DFT results

PBEsol+DMFT predicts that Ga2Co2Sr(100) surface in P4/nmm (8.3 Å thick layer) has a calculated E_gap of 0.0 eV.

r2SCAN meta-GGA gives Pd8V3Ti in C2/m a ΔH_f of -0.4 eV/atom.

r2SCAN meta-GGA predicts that Bi2Mn2Ba in P2_1/m (remark: not the ground state) has a mean interatomic distance between barium and its 6 nearest neighbouring atoms of 3.566 Å.

r²SCAN+D3(BJ) gives TiNb2HfO8(010) surface in Cmm2 (10.1 Å thick layer) an EA of 3.9 eV.

GGA-PBEsol gives a neutral Ni vacancy (next to 3 As and 2 O) in NiAsO2 in P1 (32-atom cell, from the pure elements) (remark: not the ground state; doubtful) an energy of formation of 0.2 eV.

HSE06 hybrid DFT predicts that VNb2C2(001) surface in C2/m (5.5 Å thick layer) has a calculated E_gap of 0.0 eV.

HSE06 hybrid DFT predicts that W2Ta3Hf3C8 in P2/m has an average volume per atom of 11 Å³ per atom.

r2SCAN meta-GGA gives Mo3Hf2Si4(010) surface in P2_1/c (13.4 Å thick layer) an average nearest-neighbor distance of 2.515 Å, a geometric slab thickness excluding atomic radii of 11.91 Å and a smallest interatomic separation of 2.376 Å.

HSE06 hybrid DFT predicts that a slab model of the (110) surface of ZnCoIr2 (t ≈ 8 Å, outermost Co atoms replaced with Fe) has a density of states N(E) averaged over approximately E_F ± 0.2 eV of 0.421 states/eV per atom, a spin polarization around the Fermi energy of -27.11 % and a maximum spin magnetic moment on a single atom of 3.423 μB.

HISS predicts that CoGe(001) surface in Pnma (6.0 Å thick layer) (remark: doubtful: it includes the strain energy of another functional's geometry) has a surface energy γ of 2.1 J m⁻².

MACE-MPA-0 (machine-learned potential) gives a La substitutional on Sr in CuSr2O3 in Immm (sublattice concentration 1/10) an energy of substitution of -1.9 eV.

HSEsol gives Ti3W2Zn in P4/mmm a density of states N(E) averaged over approximately E_F ± 0.2 eV of 0.922 states/eV per atom.

SevenNet-0 (machine-learned potential) predicts that AlAu3Pd(001) surface in C2/m (18.4 Å thick layer) has a surface energy γ of 1.0 J m⁻².

GGA-PBEsol gives an In substitutional on Pt in AlCuPt2 in P4/mmm (sublattice concentration 1/16) an energy of substitution of 1.7 eV.

HSE06 hybrid DFT gives a Hf substitutional on Ta in Ru6NbTa in I4/mmm (sublattice concentration 1/4) a density of states N(E) averaged over approximately E_F ± 0.4 eV of 0.876 states/eV per atom.

GGA-PBEsol gives In3AuZr4(110) surface in P4/mmm (11.0 Å thick layer) a workfunction of 3.9 eV.

HISS gives Ga3B2As5 in Imm2 a calculated largest E_g near the Fermi energy of 1.545 eV and a calculated occupied-unoccupied gap of 1.545 eV.

HSE12s gives the (110) surface of Y5Pd4In in P4/mmm (9.9 Å film) (remark: doubtful: it includes the strain energy of another functional's geometry) a surface energy γ of 1.1 J m⁻².

MS0 gives a Ga substitutional on Hf in HfSi2 in C2/c (sublattice concentration 1/10) a density of states N(E) averaged over approximately E_F ± 0.4 eV of 0.254 states/eV per atom.

r²SCAN+SOC predicts that a Bi substitutional on Sn (site 3 of 4) in Sn4Ge11Si in P3m1 (sublattice concentration 1/12) has a density of states N(E) averaged over approximately E_F ± 0.4 eV of 0.179 states/eV per atom.

HSE06 hybrid DFT gives Pb2STe in P-1 a calculated largest E_g near the Fermi energy of 1.061 eV and a calculated occupied-unoccupied gap of 1.061 eV.

TM gives InZn2AgSc4 in R-3m a density of states N(E) averaged over approximately E_F ± 0.4 eV of 0.837 states/eV per atom.

r²SCAN+rVV10 gives a Pt substitutional on Rh in a sheet of AlRhCl6 (sublattice concentration 1/4) an EA of 5.3 eV.

PET-OMat-S (machine-learned potential) predicts that SnGe6Si in I-4 has a ΔH_f of 0.0 eV/atom.

r2SCAN meta-GGA predicts that Cu2YMg in Fm-3m has an a-axis length of 6.616 Å.

r2SCAN meta-GGA predicts that Al8Ir4CuFe in Pmmm has a mean interatomic distance between copper and its 8 nearest neighbouring atoms of 2.549 Å.

PBEsol+DMFT predicts that L12 Co3Ti in Pm-3m has a largest lasting magnetic moment of any d shell in the paramagnetic regime of 0.380 μB and a max. d-shell μ_inst of 1.616 μB.

GGA-PBEsol gives a B substitutional on C in Nb4TiC4 in I4/m (sublattice concentration 1/16) an energy of substitution of 0.3 eV.

r2SCAN meta-GGA predicts that Pd4Sc5Ge6 in C2/m has a density of states N(E) averaged over approximately E_F ± 0.4 eV of 0.299 states/eV per atom.

HSE06 hybrid DFT predicts that CuBa in R-3m has a calculated E_gap of 0.0 eV.

PET-MAD-S 1.6 (machine-learned potential) gives MoNb5Ti2(100) surface in I4/mmm (9.1 Å thick layer) a surface energy γ of 2.2 J m⁻².

GGA-PBEsol gives Se substituting for Ni in Ba3NiO4 in R-3c (1 in 4) an energy of substitution of 0.5 eV.